crystal, space group, case, method, result
(301) Zn4Pt2Pr surface, P4_2/mnm, -, DFT-r2SCAN, electron work function 3.71 eV
(105) Pt4Ni3 surface, I4/mmm, -, DFT-r2SCAN, surface energy 1.92 J/m²
La3Ni4P4O2, I4/mmm, interstitial F, DFT-r2SCAN, volume occupied by a single inserted F atom 19.4 Å³; net cell magnetic moment change ΔM for one added F atom 0.00 μ_B
ZrGeO4, I41/a, -, G0W0@r²SCAN, computed E_g^G₀W₀ 6.33 eV